r2SCAN+rVV10 gives Au_6 adsorbed on O-for-N substituted TiN(111) (the next N layer fully replaced by O) (unreacted with the surface) (remark: this method missed its lab check; a larger cell may hold a lower, longer shape; an idealized termination) an energy of the heaped or upright form less the flat-lying form of -0.07 eV.